First-principles data

| Crystal | Space group | Case | experimental value | Method | Formation enthalpy [eV per atom] |
|---|---|---|---|---|---|
| trigonal LuKP2S6 | P312, No. 149 | - | - | r²SCAN | -1.09 |
| cubic Rh3Fe | Pm-3m, No. 221 | - | - | PBE | -0.06 |
| tetragonal PaMgF6 | I4/m, No. 87 | - | - | r²SCAN | -3.99 |
| InVO4 | Cmcm | - | - | PBEsol | -2.09 |
| monoclinic Pb2K2Se3 | C2/c, No. 15 | - | - | r2SCAN+rVV10 | -0.93 |
| rhombohedral SnPd2Li2 | R-3m, No. 166 | - | - | r²SCAN | -0.56 |
| tetragonal Fe2Ra2O5 | I4/mmm, No. 139 | - | - | r²SCAN | -2.16 |
| La5Pb3Se | P63/mcm | - | - | r²SCAN | -1.17 |
| tetragonal GaCuGeTe4 | I-4, No. 82 | - | - | r2SCAN+rVV10 | -0.21 |
| trigonal RhSc3FeAg3O9 | P3m1, No. 156 | - | - | r2SCAN+U | -2.20 |
| monoclinic Mn(OH)3·H2O | P21, No. 4 | - | - | r2SCAN+U+rVV10 | -1.29 |
| orthorhombic ZrI2Cl | Pmmn, No. 59 | - | - | r2SCAN+rVV10 | -1.44 |
| monoclinic VPO4·H2O | C2/c, No. 15 | - | - | r2SCAN+U | -2.11 |
| rhombohedral Ag2Ba3C6S4 | R32, No. 155 | - | - | r2SCAN+rVV10 | -0.95 |
| orthorhombic GaZnIr | Fdd2, No. 43 | - | - | r²SCAN | -0.39 |
| rhombohedral Mg2NCl | R-3m, No. 166 | - | - | r²SCAN | -1.27 |
| cubic CrNiRbF6 | F-43m, No. 216 | - | - | r²SCAN | -2.80 |
| cubic PdCs2GeCl6 | Fm-3m, No. 225 | - | - | r2SCAN+rVV10 | -1.50 |
| tetragonal Ta3Ti2C3N2 | I4/mmm, No. 139 | - | - | r²SCAN | -1.15 |
| orthorhombic Cd2K2BP3 | Cmcm, No. 63 | - | - | r²SCAN | -0.32 |
| orthorhombic SnBaS3 | Pnma, No. 62 | - | - | r²SCAN | -1.33 |
| orthorhombic PtBaNaP | Pnma, No. 62 | - | - | PBE | -0.78 |
| tetragonal PdLaSi3 | I4mm, No. 107 | - | - | r²SCAN | -0.73 |
| monoclinic InSCl | P21/m, No. 11 | - | - | r²SCAN | -1.02 |
| orthorhombic Fe2MnO2F4 | Pbcn, No. 60 | - | - | r2SCAN+U+rVV10 | -2.41 |
| triclinic FeMnTl3Te4 | P1, No. 1 | - | - | r²SCAN | -0.33 |
| rhombohedral KNaN2O6 | R-3, No. 148 | - | - | r2SCAN+rVV10 | -1.07 |
| orthorhombic PbCo2Zr2 | Cmmm, No. 65 | - | - | r²SCAN | -0.26 |
| rhombohedral Mg2Sc6H11 | R3m, No. 160 | no spin | - | r²SCAN | -0.63 |
| rhombohedral TcNiO3 | R32, No. 155 | - | - | r2SCAN+rVV10 | -1.49 |
| cubic Rh3TaB | Pm-3m, No. 221 | - | - | r²SCAN | -0.30 |
| ZnWO4 | P2/c | - | formation enthalpy -293 kcal/mol (298 K) | r2SCANh | -2.13 |